Q: What does PBEsol give for Na6OTe2 in P-3m1?
A: The shear modulus (Hill average) is 16.23 GPa, the Young's modulus (Hill average) is 40.38 GPa, the elastic constant C11 is 48.86 GPa, the elastic constant C12 is 15.49 GPa and the elastic constant C13 is 16.69 GPa.

Q: What does PBEsol give for LaNbS4 in P2/c?
A: The shear modulus (Hill average) is 25.60 GPa, the Young's modulus (Hill average) is 68.64 GPa, the Poisson's ratio (Hill average) is 0.341, the longitudinal speed of sound in a polycrystal is 4.916 km/s and the transverse speed of sound in a polycrystal is 2.416 km/s.

Q: What does PBEsol give for CdPbP2 in I-42d?
A: The shear modulus (Hill average) is 25.03 GPa, the Young's modulus (Hill average) is 65.50 GPa, the elastic constant C11 is 77.30 GPa, the elastic constant C12 is 46.99 GPa, the elastic constant C13 is 46.40 GPa and the elastic constant C33 is 78.37 GPa.

Q: What does PET-MAD-S 1.6 (machine-learned potential) give for SrMgO4 in C2?
A: The shear modulus (Hill average) is 37.47 GPa, the Young's modulus (Hill average) is 99.40 GPa, the Poisson's ratio (Hill average) is 0.327, the longitudinal speed of sound in a polycrystal is 6.042 km/s, the transverse speed of sound in a polycrystal is 3.067 km/s and the elastic Debye temperature is 444.3 K.

Q: What does PET-OMat-S (machine-learned potential) give for Ta2Fe3Ni in R-3m?
A: The shear modulus (Hill average) is 92.64 GPa, the Young's modulus (Hill average) is 237.5 GPa, the elastic constant C11 is 325.1 GPa, the elastic constant C12 is 125.4 GPa, the elastic constant C13 is 103.0 GPa and the elastic constant C33 is 319.7 GPa.

Q: What does PET-OMat-S (machine-learned potential) give for Ta3W3N4 in P4mm?
A: The shear modulus (Hill average) is 153.3 GPa, the Young's modulus (Hill average) is 397.4 GPa, the elastic constant C11 is 530.4 GPa, the elastic constant C12 is 317.3 GPa, the elastic constant C13 is 180.9 GPa and the elastic constant C33 is 526.8 GPa.

Q: What does PBEsol give for CsRbK2Zn2O4 in Amm2?
A: The shear modulus (Hill average) is 10.96 GPa, the Young's modulus (Hill average) is 29.16 GPa, the highest zone-centre vibration of the computed cell is 765.6 cm⁻¹, the energy of mixing from RbKZnO2 and CsKZnO2 in the I4mm structure is 2.838 meV/atom, the Poisson's ratio (Hill average) is 0.330 and the longitudinal speed of sound in a polycrystal is 3.437 km/s.

Q: What does PET-MAD-S 1.6+D3(BJ) (machine-learned potential) give for TlAlSSe in Pm?
A: The shear modulus (Hill average) is 14.97 GPa, the Young's modulus (Hill average) is 38.87 GPa and the Poisson's ratio (Hill average) is 0.298.

Q: What does MACE-MPA-0 (machine-learned potential) give for SnPbSSe in Cm?
A: The shear modulus (Hill average) is 14.55 GPa, the Young's modulus (Hill average) is 38.62 GPa, the highest zone-centre vibration of the computed cell is 192.8 cm⁻¹, the energy of mixing from Pb2SSe and Sn2SSe in the C2/m structure is 0.598 meV/atom, the Poisson's ratio (Hill average) is 0.327 and the longitudinal speed of sound in a polycrystal is 2.947 km/s.

Q: What does PET-MAD-S 1.6 (machine-learned potential) give for Ga7P2As3Sb2 in R3m?
A: The shear modulus (Hill average) is 39.19 GPa, the Young's modulus (Hill average) is 97.09 GPa, the elastic constant C11 is 118.1 GPa, the elastic constant C12 is 36.09 GPa, the elastic constant C13 is 28.76 GPa and the elastic constant C33 is 134.5 GPa.

Q: What does PET-OMAD-S (machine-learned potential) give for BaBeSbH in P3m1?
A: The shear modulus (Hill average) is 34.42 GPa, the Young's modulus (Hill average) is 83.00 GPa, the elastic constant C11 is 102.7 GPa, the elastic constant C12 is 22.82 GPa, the elastic constant C13 is 26.30 GPa and the elastic constant C33 is 71.66 GPa.

Q: What does PET-OMat-S (machine-learned potential) give for EuAg3Ga in I4mm (remark: doubtful: it relaxed to a cell whose proportions differ from the given one's by over 8%)?
A: The shear modulus (Hill average) is 11.56 GPa, the Young's modulus (Hill average) is 32.40 GPa, the elastic constant C11 is 59.99 GPa, the elastic constant C12 is 45.92 GPa, the elastic constant C13 is 56.58 GPa and the elastic constant C33 is 79.92 GPa.

Q: What does PET-MAD-S 1.6 (machine-learned potential) give for YScCSe in P-3m1?
A: The shear modulus (Hill average) is 76.49 GPa, the Young's modulus (Hill average) is 182.6 GPa, the elastic constant C11 is 197.0 GPa, the elastic constant C12 is 46.38 GPa, the elastic constant C13 is 46.28 GPa and the elastic constant C33 is 223.9 GPa.

Q: What does PET-OMat-S (machine-learned potential) give for Cd5SSe4 in I-4?
A: The shear modulus (Hill average) is 15.56 GPa, the Young's modulus (Hill average) is 41.91 GPa, the elastic constant C11 is 62.63 GPa, the elastic constant C12 is 34.73 GPa, the elastic constant C13 is 39.62 GPa and the elastic constant C33 is 57.77 GPa.

Task: estimate the PBEsol result for Cs2AlVTe4 in C2.
Answer: shear modulus (Hill average) 5.54 GPa, Young's modulus (Hill average) 14.34 GPa, highest zone-centre vibration of the computed cell 317.6 cm⁻¹, largest spin moment on one atom 1.913 μB, energy of mixing from CsVTe2 and CsAlTe2 in the C2/c structure 40.06 meV/atom and Poisson's ratio (Hill average) 0.294

Q: What does SevenNet-l3i5 (machine-learned potential) give for CoAl5 in I4/mcm?
A: The shear modulus (Hill average) is 33.89 GPa, the Young's modulus (Hill average) is 90.84 GPa, the elastic constant C11 is 134.2 GPa, the elastic constant C12 is 75.33 GPa, the elastic constant C13 is 61.03 GPa and the elastic constant C33 is 195.4 GPa.